Crystal	Space group	Method	Electron mass 8° off the a-axis [m_0]	Conduction-band effective mass along b [m_0]	m_e* (8° from c*) [m_0]
monoclinic AsInNa₂Te₄	P2/m	r²SCAN+rVV10	0.19	0.29	0.46